Computed values

At the transition-state theory on rev-vdW-DF2//r2SCAN+rVV10 level, the reaction [C2H3O2]* + CoCp2 → C5H5* + [C2H3O2]Co(C5H5) (CoCp2 = bis(cyclopentadienyl)cobalt) at a full inhibitor layer of acetic acid (bound by AcOH + OH* → C2H3O2* + H2O; 0.7 per nm²) on model SiOCH: methylated a-SiO₂, 2.8 Si-CH₃ nm⁻², 1.4 OH nm⁻² (surface cell area 1.45 nm², p = 10 Pa) (remark: not checked against measurements; a higher saddle may lie on the way; from a constrained structure, not a true saddle; its electronic state is in doubt; one patch of a glass that a learned potential made; the slab may have a lower form; with estimated vibrations) shows a common logarithm of the forward reaction rate coefficient (per second, from the adsorbed state) at 250 °C of -15.9.

At the transition-state theory on ωB97M-V//r2SCAN+rVV10 level, the reaction O-[C3H9Si]* + GaMe3 → O-GaMe2* + [C3H9Si]Me (GaMe3 = trimethylgallium) at a full inhibitor layer of (dimethylamino)trimethylsilane (bound by SiMe3(NMe2) + H* → SiC3H9* + C2H7N; 2.7 per nm²), less one molecule per cell, on amorphous Al2O3 with 7.2 OH per nm² (1.11 nm² cell, gas at 10 Pa) (remark: not checked against measurements; an unconfirmed saddle; one patch of a glass that a learned potential made; the slab has a lower form; with estimated vibrations) shows a common logarithm of the forward reaction rate coefficient (per second, from the adsorbed state) at 250 °C of -9.5.

At the transition-state theory on HSE06-D3(BJ)//r2SCAN+rVV10 level, the reaction N-H* + HfCl4 → N-HfCl3* + HCl at a full inhibitor layer of HCOOH (bound by HCOOH + NH2* → CHO2* + NH3; 4.3 per nm²), less one molecule per cell, on a-Si₃N₄ with an areal density of 4.3 per nm² for NH₂ and 4.3 per nm² for NH (surface cell area 1.16 nm², p = 10 Pa) (remark: not checked against measurements; its edge-sharing tetrahedra may be unusually reactive; one patch of a glass that a learned potential made; the slab has a lower form; with estimated vibrations) shows a common logarithm of the forward reaction rate coefficient (per second, from the adsorbed state) at 250 °C of -1.1.

At the transition-state theory on optB88-vdW//r2SCAN+rVV10 level, the reaction Hf(NMe2)4 → Hf(NMe2)3* + NMe2* (Hf(NMe2)4 = tetrakis(dimethylamido)hafnium) at a full inhibitor layer of hexanethiol (bound by HexSH → C6H13S* + ½ H2; 6.1 per nm²), less one molecule per cell, on bare Cu(111) (1.48 nm² cell, gas at 10 Pa) (remark: not checked against measurements; a surface atom is drawn up, over an unknown barrier; from a constrained structure, not a true saddle; its electronic state is in doubt; with estimated vibrations) shows a common logarithm of the forward reaction rate coefficient (per second, from the adsorbed state) at 250 °C of -29.4.

At the transition-state theory on HSE06-D3(BJ)//r2SCAN+rVV10 level, the reaction HfCl4 → HfCl3* + Cl* on amorphous Ta2O5 with 4.7 OH per nm² (1.27 nm² cell, gas at 10 Pa) (remark: r2SCAN+rVV10 missed its lab check on sticking probabilities; an unconfirmed saddle; one patch of a glass that a learned potential made; the slab has a lower form; with estimated vibrations) shows a common logarithm of the forward reaction rate coefficient (per second, from the adsorbed state) at 250 °C of 7.9.

At the transition-state theory on rev-vdW-DF2//r2SCAN+rVV10 level, the reaction O-[C3H9Si]* + MoO2Cl2 → O-MoOCl2(O[C3H9Si])* at a full inhibitor layer of (dimethylamino)trimethylsilane (bound by SiMe3(NMe2) + H* → SiC3H9* + C2H7N; 2.5 per nm²), less one molecule per cell, on amorphous Si₂N₂O with surface coverages of 1.7 nm⁻² for NH₂, 3.4 nm⁻² for OH and 3.4 nm⁻² for NH (surface cell area 1.18 nm², p = 10 Pa) (remark: not checked against measurements; an unconfirmed saddle; its edge-sharing tetrahedra may be unusually reactive; one patch of a glass that a learned potential made; the slab has a lower form; with estimated vibrations) shows a common logarithm of the forward reaction rate coefficient (per second, from the adsorbed state) at 400 °C of -3.1.

At the transition-state theory on optB88-vdW//r2SCAN+rVV10 level, the reaction [S]* + SiH2(NEt2)2 → NEt2* + [S]SiH2(NEt2) (SiH2(NEt2)2 = bis(diethylamino)silane) at a full inhibitor layer of butanethiol (bound by BuSH → C4H9* + S* + ½ H2; 2.7 per nm²) on bare W(110) slab (surface cell area 1.48 nm², p = 10 Pa) (remark: not checked against measurements; from a constrained structure, not a true saddle; with estimated vibrations) shows a common logarithm of the forward reaction rate coefficient (per second, from the adsorbed state) at 250 °C of -16.9.

At the transition-state theory on rev-vdW-DF2//r2SCAN+rVV10 level, the reaction O-H* + Hf(MeCp)2Me(OMe) → O-Hf(MeCp)2(OMe)* + CH4 (Hf(MeCp)2Me(OMe) = methoxo(methyl)bis(methylcyclopentadienyl)hafnium) on amorphous WO3 with 4.1 OH per nm² (a model of tungsten's native oxide) (1.46 nm² cell, gas at 10 Pa) (remark: this method missed its lab check on sticking probabilities; an approximate top, which may be no true saddle; one patch of a glass that a learned potential made) shows a common logarithm of the forward reaction rate coefficient (per second, from the adsorbed state) at 250 °C of 11.8.

According to transition-state theory on optB88-vdW//r2SCAN+rVV10, the reaction N-H* + HfCp2Me2 → N-Hf(C5H5)Me2* + CpH (HfCp2Me2 = bis(cyclopentadienyl)dimethylhafnium) on AlN(0001), with NH2 on three in four of the top Al atoms and NH3 on the rest (1.00 nm² cell, gas at 10 Pa) (remark: r2SCAN+rVV10 missed its lab check on sticking probabilities; crowded by its periodic images; the polar slab has an unscreened field) has a common logarithm of the forward reaction rate coefficient (per second, from the adsorbed state) at 250 °C of -11.4.

At the transition-state theory on rev-vdW-DF2//r2SCAN+rVV10 level, the reaction O-H* + Ru(tmm)(CO)3 → O-Ru(CO)3(tmm·H)* (Ru(tmm)(CO)3 = tricarbonyl(trimethylenemethane)ruthenium) at a full inhibitor layer of butylphosphonic acid (bound by BuPO3H2 + OH* → PC4H10O3* + H2O; 3.3 per nm²) on amorphous HfO2 with 6.7 OH per nm² (1.19 nm² cell, gas at 10 Pa) (remark: not checked against measurements; a higher saddle may lie on the way; from a constrained structure, not a true saddle; one patch of a glass that a learned potential made; with estimated vibrations) shows a common logarithm of the forward reaction rate coefficient (per second, from the adsorbed state) at 250 °C of -14.4.

According to transition-state theory on HSE06-D3(BJ)//r2SCAN+rVV10, the reaction Hf(NMe2)4 → Hf(NMe2)3* + NMe2* (Hf(NMe2)4 = tetrakis(dimethylamido)hafnium) at a full inhibitor layer of 3-hexyne (bound by hexyne + H* → C6H11*; 2.8 per nm²), less one molecule per cell, on Cu₂O(100) surface bearing 5.6 bridging OH groups per nm², representing the native oxide of copper (surface cell area 1.43 nm², p = 10 Pa) (remark: not checked against measurements; an unconfirmed saddle; with estimated vibrations) has a common logarithm of the forward reaction rate coefficient (per second, from the adsorbed state) at 250 °C of -4.5.

According to transition-state theory on optB88-vdW//r2SCAN+rVV10, the reaction HfCp(NMe2)3 → Hf(C5H5)(NMe2)2* + NMe2* (HfCp(NMe2)3 = (cyclopentadienyl)tris(dimethylamido)hafnium) at a full inhibitor layer of 1-hexyne (bound by BuCCH → C6H9* + ½ H2; 6.3 per nm²) on bare Ru(0001) (1.57 nm² cell, gas at 10 Pa) (remark: not checked against measurements; a surface atom is drawn up, over an unknown barrier; from a constrained structure, not a true saddle; with estimated vibrations) has a common logarithm of the forward reaction rate coefficient (per second, from the adsorbed state) at 250 °C of -80.4.

According to transition-state theory on optB88-vdW//r2SCAN+rVV10, the reaction Si-H* + MoO2Br2 → Si-(MoO2Br2·H)* on H-capped silicon (100)-(2×1) surface, one H on each atom of the dimers (surface cell area 1.18 nm², p = 10 Pa) (remark: r2SCAN+rVV10 missed its lab check on sticking probabilities; with estimated vibrations) has a common logarithm of the forward reaction rate coefficient (per second, from the adsorbed state) at 250 °C of 4.9.

According to transition-state theory on rev-vdW-DF2//r2SCAN+rVV10, the reaction Si-H* + SiMe3(NMe2) → Si-NMe2* + SiHMe3 (SiMe3(NMe2) = (dimethylamino)trimethylsilane) on H-terminated 4H-SiC(0001) (one H per surface Si atom) (surface cell area 0.98 nm², p = 10 Pa) (remark: this method missed its lab check on sticking probabilities; on the hexagonally stacked one of this polytype's two terraces; with estimated vibrations) has a common logarithm of the forward reaction rate coefficient (per second, from the adsorbed state) at 250 °C of -23.0.

At the transition-state theory on rev-vdW-DF2//r2SCAN+rVV10 level, the reaction [C5H9O2]* + MoCl5 → Cl* + [C5H9O2]MoCl4* at a full inhibitor layer of pivalic acid (bound by tBuCOOH → C5H9O2* + ½ H2; 3.9 per nm²) on bare TiN(100) (1.78 nm² cell, gas at 10 Pa) (remark: not checked against measurements; each molecule is taken to wait as the bound ion; from a constrained structure, not a true saddle; the adsorbed precursor is ionized, so this holds only at about one per cell; the reference layer relaxed to a lower form; with estimated vibrations) shows a common logarithm of the forward reaction rate coefficient (per second, from the adsorbed state) at 400 °C of -18.9.

At the transition-state theory on rev-vdW-DF2//r2SCAN+rVV10 level, the reaction [C2H3O2]* + Ru(EtCp)2 → EtCp* + [C2H3O2]Ru(EtCp)* (Ru(EtCp)2 = bis(ethylcyclopentadienyl)ruthenium) at a full inhibitor layer of acetic acid (bound by AcOH + OH* → C2H3O2* + H2O; 5.7 per nm²), less one molecule per cell, on native cobalt oxide, modelled as wurtzite CoO(0001) with 5.7 bridging OH/nm² (surface cell area 1.40 nm², p = 10 Pa) (remark: not checked against measurements; from a constrained structure, not a true saddle; this method nearly closes the oxide's gap; with estimated vibrations) shows a common logarithm of the forward reaction rate coefficient (per second, from the adsorbed state) at 250 °C of -32.7.

At the transition-state theory on rev-vdW-DF2//r2SCAN+rVV10 level, the reaction Ru(tmm)(CO)3 → Ru(tmm)(CO)2* + CO (Ru(tmm)(CO)3 = tricarbonyl(trimethylenemethane)ruthenium) at a full inhibitor layer of butanethiol (bound by BuSH + OH* → C4H9S* + H2O; 3.0 per nm²) on hydroxylated m-ZrO₂(1̄11) with 4.5 × 10¹⁴ bridging OH/cm² (surface cell area 1.33 nm², p = 10 Pa) (remark: not checked against measurements; an unconfirmed saddle; with estimated vibrations) shows a common logarithm of the forward reaction rate coefficient (per second, from the adsorbed state) at 250 °C of -5.1.